Calculated properties

crystal & symmetry & case & method & Cu nearest-neighbour distance at the dislocation core (q = +1) [angstrom] & net atomic charge of Cu at the dislocation core from Löwdin population analysis, charge state +1 [e] & distance r from the core center, most stable site, charge state +1 [angstrom] & percentage excess in Voronoi volume, in the pristine core, at its preferred site in charge state +1 [%] \\
\hline
GaAs & F-43m & interstitial Cu at the perfect screw dislocation, Burgers vector 1/2⟨110⟩, line along ⟨110⟩, core structure: glide set, reconstructed with a double period, one defect per 16.0 Å of line & DFT (r2SCAN) & 2.27 & 0.71 & 0.7 & 3.6 \\
GaN & P63mc, No. 186 & interstitial Cu at the core of the pure screw threading dislocation with b = [0001], pure screw, b = [0001] along its own line, minimum-energy core found, single defect in a cell 10.4 Å long along the line & DFT (r2SCAN) & 1.80 & 1.00 & 1.0 & 0.1 \\